Calculated properties

Compound; Symmetry; System; Method; Result
EuPdPt; Imma, No. 74; Eu-151 Moessbauer spectrometry; r²SCAN; "isomer shift (IS) at the Eu site relative to EuF3 -6.4 mm/s; nuclear quadrupole coupling constant of europium 1.31 mm/s; EFG Vzz (Eu) 1.04 ×10²¹ V/m²; quadrupole asymmetry parameter for europium 0.77"
Fr3EuF6; R-3m, No. 166; Eu-151 Moessbauer spectrometry; r²SCAN; isomer shift (IS) at the Eu site relative to EuF3 2.3 mm/s
Ba6EuCl2F12; P-6; 151Eu Mössbauer spectrum; r²SCAN; "isomer shift (IS) at the Eu site relative to EuF3 -14.9 mm/s; nuclear quadrupole coupling constant of europium 13.64 mm/s; EFG Vzz (Eu) 10.9 ×10²¹ V/m²; quadrupole asymmetry parameter for europium 0.00"
EuAgScS3; C2/m, No. 12; Eu-151 Moessbauer spectrometry; r²SCAN; "isomer shift (IS) at the Eu site relative to EuF3 -11.4 mm/s; nuclear quadrupole coupling constant of europium -8.13 mm/s; EFG Vzz (Eu) -6.47 ×10²¹ V/m²; quadrupole asymmetry parameter for europium 0.81"
LaEuTe4; P4mm, No. 99; Eu-151 Moessbauer spectrometry; r2SCAN+rVV10; "isomer shift (IS) at the Eu site relative to EuF3 -9.4 mm/s; nuclear quadrupole coupling constant of europium 5.31 mm/s; EFG Vzz (Eu) 4.23 ×10²¹ V/m²; quadrupole asymmetry parameter for europium 0.00"
EuAcAl3O7; P21, No. 4; Eu-151 Moessbauer spectrometry; r²SCAN; "isomer shift (IS) at the Eu site relative to EuF3 -13.8 mm/s; nuclear quadrupole coupling constant of europium -19.44 mm/s; EFG Vzz (Eu) -15.5 ×10²¹ V/m²; quadrupole asymmetry parameter for europium 0.59"
BaEuZnS3; Cmcm; 151Eu Mössbauer spectrum; r2SCAN+rVV10; "isomer shift (IS) at the Eu site relative to EuF3 -10.4 mm/s; nuclear quadrupole coupling constant of europium -3.42 mm/s; EFG Vzz (Eu) -2.72 ×10²¹ V/m²; quadrupole asymmetry parameter for europium 0.45"
EuTaO4; C2/c; 151Eu Mössbauer spectrum; r²SCAN; isomer shift (IS) at the Eu site relative to EuF3 1.6 mm/s
EuRu2As2; I4/mmm; 151Eu Mössbauer spectrum; r²SCAN; "isomer shift (IS) at the Eu site relative to EuF3 -10.2 mm/s; nuclear quadrupole coupling constant of europium -12.03 mm/s; EFG Vzz (Eu) -9.57 ×10²¹ V/m²; quadrupole asymmetry parameter for europium 0.00"
LaEuPd4Si4; P4/mmm, No. 123; Eu-151 Moessbauer spectrometry; r²SCAN; "isomer shift (IS) at the Eu site relative to EuF3 -7.3 mm/s; nuclear quadrupole coupling constant of europium -2.28 mm/s; EFG Vzz (Eu) -1.81 ×10²¹ V/m²; quadrupole asymmetry parameter for europium 0.00"
Cs3Eu(AsO4)2; P21/m, No. 11; Eu-151 Moessbauer spectrometry; r²SCAN; isomer shift (IS) at the Eu site relative to EuF3 0.9 mm/s
EuGe2O5; C2/c, No. 15; Eu-151 Moessbauer spectrometry; r²SCAN; "isomer shift (IS) at the Eu site relative to EuF3 -11.3 mm/s; nuclear quadrupole coupling constant of europium 28.36 mm/s; EFG Vzz (Eu) 22.6 ×10²¹ V/m²; quadrupole asymmetry parameter for europium 0.17"